| formula | case | functional | remark | result |
|---|---|---|---|---|
| 4-layer stack of BN in Ab Bc Cb Ba stacking | atomic planes listed from the bottom, A/B/C for anions and a/b/c for cations | HSE06 on r2SCAN+rVV10 geometries | not checked against measurements | proportion of the conduction-band-edge state localised in layer 1 from the bottom 10 %; proportion of the conduction-band-edge state localised in layer 2 from the bottom 34 %; proportion of the conduction-band-edge state localised in layer 3 from the bottom 40 %; proportion of the conduction-band-edge state localised in layer 4 from the bottom 15 % |
| the reaction Ru(CH2CHCHCH2)* → Ru* + CH2CHCHCH2* on Ru(10-15) | - | harmonic transition-state theory on RPBE//rev-vdW-DF2 | - | log10 k_fwd (s⁻¹) at 200 °C 4.5; log10 k_fwd (s⁻¹) at 300 °C 6.0; log10 k_fwd (s⁻¹) at 400 °C 7.1; log10(k_rev/s⁻¹) at 300 °C, per site at unit coverages 4.3 |
| 180° DW on (11-20) in wurtzite-type Al0.750Mg0.125Hf0.125N | armchair inversion domain wall, one random 240-site supercell | r2SCAN+rVV10 | - | lattice parameter a of a single domain 3.203 angstrom; unit-cell edge c of a single domain 5.016 angstrom |
| normal-density amorphous SiO2 generated by bond switching | reaction Si-O + H2O → Si-OH + H-O of one molecule with one Si-O bond, averaged over 3 representative bonds | PBE0-D3(BJ) on r2SCAN+rVV10 geometries | the same calculation in r2SCAN+rVV10 missed its lab check on reaction energies; the glass is a bond-switching model; at some sites the attacked bond doesn't fully break | energy of the product minus that of the free molecule plus the empty glass 0.52 eV |
| Gd-doped monoclinic HfO2 (P21/c) with Gd on 6.25% of cation sites and charge-compensating vacancies on 1.56% of O sites | epitaxially strained to the (001) plane of the polar phase at -1% biaxial strain, in its own lowest-energy orientation, single Hf30Gd2O63 SQS | r2SCAN+rVV10 | - | calculated density 10.142 g/cm³; effective IR-active phonon frequency 351 1/cm |
| amorphous In-Ga-O with In:Ga = 1:2 | H atom (neighbours Ga at 1.55 Å (which has 3 O); nearest O at 2.55 and 2.68 Å) at interstitial H (charge -1; as H on metal; nearest metals Ga at 1.5 Å, In at 3.0 Å, In at 3.0 Å, Ga at 3.1 Å and Ga at 3.2 Å) | LAK on r2SCAN geometries | such values missed their lab check, which had only other elements; a learned potential made the glass; usually not the lowest form at this charge | nuclear quadrupole coupling constant C_Q of ²H 0.085 MHz; asymmetry parameter η of the electric field gradient tensor 0.03 |
| post-reaction complex for the gas-phase ligand metathesis Ga(C2H5)3 + SiH2Cl2 → Ga(C2H5)2Cl + SiH2ClCH2CH3 | singlet spin state | ωB97X-D3(BJ) | - | Si–C distance (bond formed in the reaction) 1.85 angstrom; Si-C Mayer bond order (bond formed by the reaction) 1.11 |
| clean (111) facet of Pt | reaction RuCpEt(CO)2 → Ru(C5H5)Et(CO)* + CO* (RuCpEt(CO)2 = dicarbonyl(cyclopentadienyl)(ethyl)ruthenium), 1.07 nm² supercell, gas pressure 10 Pa | transition-state theory on optB88-vdW//r2SCAN+rVV10 | r2SCAN+rVV10 missed its lab check on sticking probabilities; its electronic state is in doubt | log10(k/s⁻¹) from the adsorbed state at 250 °C 8.9 |